First-principles data

Q: What does DFT-r2SCAN give for HfScW₂Mo₂ in Imm2?
A: The volume is 18 Å³/atom.

Task: estimate the DFT-PBE result for CuCr₂S₄ (copper thiochromite) in Fd3̄m.
Answer: net moment 0.7 μB/atom
Experiment gives CuCr2S4 (Fd-3m) a saturation moment per atom of 0.71 μB (spinel).

Task: estimate the DFT-r2SCAN result for TaHfN in P4/nmm (remark: doubtful: it includes the strain energy of another functional's geometry).
Answer: energy of formation -0.8 eV/atom

Task: estimate the MACE-MPA-0 (machine-learned potential) result for ScSb5O12 in R-3m.
Answer: elastic constant C44 20.11 GPa, Poisson's ratio (Hill average) 0.355, longitudinal speed of sound in a polycrystal 5.093 km/s, transverse speed of sound in a polycrystal 2.418 km/s and elastic Debye temperature 337.9 K